formula  space group  system  theory  remark  result
indium phosphide  #216  In-core undissociated 60° dislocation with S on the P site,, Burgers vector 1/2⟨110⟩, line along ⟨110⟩, glide plane (111), core structure: glide set, with a 5/7 ring and a single period, one defect per 16.7 Å of line  HSE06 on r2SCAN geometries  the same calculation in r2SCAN missed its lab check in Si; includes the potential of a charged line, which depends on the cell  dislocation binding energy for a Fermi level 0.24 eV above the valence band maximum, positive if attractive 0.18 eV; dislocation binding energy for a Fermi level 1.2 eV above the valence band maximum, positive if attractive 0.28 eV
silicon carbide  #216  substitutional B on the Si site at the Si core of a Lomer dislocation, Burgers vector 1/2⟨110⟩, line along ⟨110⟩, glide plane (001), core structure: 5/7 ring, one defect per 12.3 Å of line  HSE06 on r2SCAN geometries  the same calculation in r2SCAN missed its lab check in Si; the crystal between the cell's cores is strongly sheared  dislocation binding energy for a Fermi level 0.34 eV above the valence band maximum, positive if attractive 2.80 eV; dislocation binding energy for a Fermi level 2.18 eV above the valence band maximum, positive if attractive 1.11 eV
gallium nitride  #186  Be substituting for Ga at a mixed (a+c) threading dislocation, 1/3⟨11-23⟩ dislocation on (1$\bar{1}$00), line parallel to [0001], energetically preferred core among those found, defect–defect distance along the line 10.4 Å  DFT (r2SCAN)  this method missed its lab check in Si; may not be converged with the cell's size  binding energy to the dislocation in charge state -1 (positive = attractive) 1.58 eV
Ge  Fd-3m  Te on Ge's site at the 30° Shockley partial, Burgers vector 1/6⟨112⟩, line along ⟨110⟩, glide plane (111), core structure: glide set, with its core atoms paired along the line, one defect per 16.1 Å of line  DFT (r2SCAN)  this method missed its lab check in Si  E$_{b}$ to the dislocation (E$_{b}$ > 0 attractive), E$_{F}$ at midgap, q$_{core}$ = 0, q$_{bulk}$ = +2 0.74 eV; binding energy to the dislocation in charge state +2 (positive = attractive) 0.38 eV; binding energy to the dislocation in charge state +1 (positive = attractive) 0.70 eV
aluminum arsenide  #216  interstitial Cu at the core of the 90° Shockley partial dislocation with As core atoms, Burgers vector 1/6⟨112⟩, line along ⟨110⟩, glide plane (111), core structure: glide set, with the double-period reconstruction, one defect per 16.1 Å of line  HSE06 on r2SCAN geometries  the same calculation in r2SCAN missed its lab check in Si; includes the potential of a charged line, which depends on the cell  E$_{b}$ to the dislocation (E$_{b}$ > 0 attractive), E$_{F}$ at midgap, q$_{core}$ = -1, q$_{bulk}$ = +1 0.51 eV; binding energy to the dislocation in charge state +1 (positive = attractive) -0.14 eV; binding energy to the dislocation in charge state -1 (positive = attractive) 2.71 eV
GaAs  F-43m  O on As's site at the As core of the perfect 60° dislocation, Burgers vector 1/2⟨110⟩, line along ⟨110⟩, glide plane (111), core structure: glide set, with a 5/7 ring and a single period, one defect per 16.0 Å of line  DFT (r2SCAN)  this method missed its lab check in Si; the core shifts or is rebuilt, so it depends on the defects' spacing; includes the potential of a charged line, which depends on the cell  dislocation binding energy for a Fermi level 0.16 eV above the valence band maximum, positive if attractive 1.83 eV; dislocation binding energy for a Fermi level 0.72 eV above the valence band maximum, positive if attractive 2.09 eV
tungsten  #229  substitutional V on the W site at the 1/2⟨111⟩ 71° mixed dislocation, b = 1/2⟨111⟩, line direction ⟨111⟩, slip plane (110), defect spacing of 8.2 Å along the line  DFT (PBEsol)  the same calculation in r2SCAN missed its lab check  E$_{b}$ to the dislocation, positive if attractive 0.43 eV
silicon  #227  Si-site Ru at a full 60° dislocation, Burgers vector 1/2⟨110⟩, line along ⟨110⟩, glide plane (111), core structure: glide set, with a 5/7 ring and its core atoms paired along the line, one defect per 15.4 Å of line  DFT (r2SCAN)  this method missed its lab check  dislocation binding energy for a Fermi level 0.21 eV above the valence band maximum, positive if attractive 0.65 eV; dislocation binding energy for a Fermi level 0.34 eV above the valence band maximum, positive if attractive 0.65 eV
Ta  Im-3m  V on Ta's site at the 1/2⟨111⟩ screw dislocation, Burgers vector 1/2⟨111⟩, line along ⟨111⟩, one defect per 8.5 Å of line  DFT (PBEsol)  the same calculation in r2SCAN missed its lab check  E$_{b}$ to the dislocation, positive if attractive 0.08 eV
platinum  #225  Pt-site Au impurity at the edge dislocation (b = 1/2⟨110⟩), b = 1/2⟨110⟩, line direction ⟨112⟩, slip plane (111), defect spacing of 9.6 Å along the line  r2SCAN on PBEsol geometries  this method missed its lab check in other metals  E$_{b}$ to the dislocation, positive if attractive 0.31 eV
boron arsenide  #216  O substituting for As at the As core of a 90° Shockley partial, Burgers vector 1/6⟨112⟩, line along ⟨110⟩, glide plane (111), core structure: glide set, with the double-period reconstruction, one defect per 13.5 Å of line  DFT (r2SCAN)  this method missed its lab check in Si; includes the potential of a charged line, which depends on the cell  binding energy to the dislocation in charge state -1 (positive = attractive) 3.58 eV
zinc selenide  #216  Cu_Zn substitutional defect at a 30° Shockley partial with Se core, Burgers vector 1/6⟨112⟩, line direction ⟨110⟩, glide plane (111), lowest-energy core found, one defect per 16.0 Å of line  dielectric-dependent r2SCAN hybrid on r2SCAN geometries  the same calculation in r2SCAN missed its lab check in Si; only the best place tried, as it's hardly bound or is repelled; the core shifts or is rebuilt, so it depends on the defects' spacing; includes the potential of a charged line, which depends on the cell  E$_{b}$ to the dislocation (E$_{b}$ > 0 attractive), E$_{F}$ at midgap, q$_{core}$ = +1, q$_{bulk}$ = -1 -0.08 eV
aluminum  #225  titanium replacing aluminum at the 60-degree (1/2)⟨110⟩ dislocation, b = 1/2⟨110⟩, line direction ⟨110⟩, slip plane (111), defect spacing of 8.5 Å along the line  DFT (PBEsol)  the same calculation in r2SCAN missed its lab check; only the best place tried, as it's hardly bound or is repelled  E$_{b}$ to the dislocation, positive if attractive 0.00 eV
C  Fd-3m  Si on C's site at the 30° Shockley partial, Burgers vector 1/6⟨112⟩, line along ⟨110⟩, glide plane (111), core structure: glide set, with its core atoms paired along the line, one defect per 10.1 Å of line  dielectric-dependent r2SCAN hybrid on r2SCAN geometries  the same calculation in r2SCAN missed its lab check in Si  binding energy to the dislocation in charge state 0 (positive = attractive) 1.79 eV
gallium antimonide  #216  interstitial O at the core of the 30° Shockley partial dislocation with Sb core atoms, Burgers vector 1/6⟨112⟩, line along ⟨110⟩, glide plane (111), core structure: glide set, with its core atoms paired along the line, one defect per 17.3 Å of line  DFT (r2SCAN)  this method missed its lab check in Si  dislocation binding energy for a Fermi level 0.09 eV above the valence band maximum, positive if attractive 0.61 eV; dislocation binding energy for a Fermi level 0.36 eV above the valence band maximum, positive if attractive 0.71 eV
zinc oxide  #186  V_O at the c-type threading screw dislocation, pure screw, b = [0001] along its own line, minimum-energy core found, single defect in a cell 10.4 Å long along the line  HSE06 on r2SCAN geometries  the same calculation in r2SCAN missed its lab check in Si  dislocation binding energy for a Fermi level 0.39 eV above the valence band maximum, positive if attractive 2.64 eV; dislocation binding energy for a Fermi level 2.42 eV above the valence band maximum, positive if attractive 1.69 eV